Rh4Ca2Ge3Sb in P-4m2, #115 was studied in DFT (r2SCAN), where its Fermi-level density of states equals 0.46 per eV per atom.
Within DFT (r2SCAN), ordered Hf0.4Zr0.6 in C2/c, #15 is found to have a Fermi-level density of states of 0.71 per eV per atom.
Within DFT (r2SCAN), Ni12Eu2P7 in P-6, #174 is found to have a Fermi-level density of states of 0.74 per eV per atom.
Within r²SCAN+rVV10, BiBa2As2 in Immm, #71 is found to have a Fermi-level density of states of 0.36 per eV per atom.
PdSmSb in P63/mmc, #194 was studied in DFT (r2SCAN), where its Fermi-level density of states equals 0.31 per eV per atom.
Within DFT (r2SCAN), Rh3H8 in Pm-3m, #221 is found to have a Fermi-level density of states of 0.29 per eV per atom.
Within DFT (r2SCAN), AlFe2Hf2 in Immm, #71 is found to have a Fermi-level density of states of 0.53 per eV per atom.
InIrMg2 in I-4m2, #119 was studied in DFT (r2SCAN), where its Fermi-level density of states equals 0.34 per eV per atom.
Within DFT (r2SCAN), Pd9TiSc2 in P4/mmm, #123 is found to have a Fermi-level density of states of 0.48 per eV per atom.
Within DFT (r2SCAN), Rh4Zr3 in R-3, #148 is found to have a Fermi-level density of states of 0.61 per eV per atom.
Within r²SCAN+rVV10, SnHfSe4 in P2/m, #10 is found to have a Fermi-level density of states of 0.12 per eV per atom.
Within DFT (r2SCAN), ScAu4Zn6 in P-6m2 is found to have a Fermi-level density of states of 0.38 per eV per atom.
CuPdTi2 in I4/mmm, #139 was studied in DFT (r2SCAN), where its Fermi-level density of states equals 0.74 per eV per atom.
CrMn2Ru in Fm-3m was studied in DFT (r2SCAN), where its Fermi-level density of states equals 0.36 per eV per atom.
Within DFT (r2SCAN), Al4Ni5Fe in P4/mmm, #123 is found to have a Fermi-level density of states of 0.52 per eV per atom.
Within DFT (r2SCAN), CuPd7P2 in I4/mmm, #139 is found to have a Fermi-level density of states of 0.45 per eV per atom.
Within DFT (r2SCAN), Zr6Zn5In in Immm is found to have a Fermi-level density of states of 0.51 per eV per atom.
Within DFT (r2SCAN), Mn2Sc5C7 in Cmmm, #65 is found to have a Fermi-level density of states of 0.21 per eV per atom.
Within DFT (r2SCAN), Ba7Nb6O21 in R-3m is found to have a Fermi-level density of states of 0.12 per eV per atom.
CsInNpSe3 in P21/m was studied in r²SCAN+rVV10, where its Fermi-level density of states equals 0.28 per eV per atom.
Within DFT (r2SCAN), Ga2AgRhLa in P4/nmm, #129 is found to have a Fermi-level density of states of 0.51 per eV per atom.
IrTiSi in P-62m, #189 was studied in DFT (r2SCAN), where its Fermi-level density of states equals 0.63 per eV per atom.
Within DFT (r2SCAN), Ba3Pd3Zn in Cmcm is found to have a Fermi-level density of states of 0.54 per eV per atom.
AlPd2La2 in Immm, #71 was studied in DFT (r2SCAN), where its Fermi-level density of states equals 0.70 per eV per atom.
Within r²SCAN+rVV10, GaZnSb2 in I-42d, #122 is found to have a Fermi-level density of states of 0.54 per eV per atom.
Sn2Zn3PtNi in P63/mmc, #194 was studied in DFT (r2SCAN), where its Fermi-level density of states equals 0.26 per eV per atom.
Mn3Ti2Si4 in Cmce, #64 was studied in DFT (r2SCAN), where its Fermi-level density of states equals 0.51 per eV per atom.
Within DFT (r2SCAN), ZnCa2Ge3 in Pmm2, #25 is found to have a Fermi-level density of states of 0.28 per eV per atom.
Within DFT (r2SCAN), AlIr5Sc4 in P4/mmm, #123 is found to have a Fermi-level density of states of 0.16 per eV per atom.
Cu2PdMg4 in R-3m, #166 was studied in DFT (r2SCAN), where its Fermi-level density of states equals 0.37 per eV per atom.
Within DFT (r2SCAN), Y6GeS4 in Cmcm, #63 is found to have a Fermi-level density of states of 0.44 per eV per atom.
GaAgTi2 in P4/mmm, #123 was studied in DFT (r2SCAN), where its Fermi-level density of states equals 0.66 per eV per atom.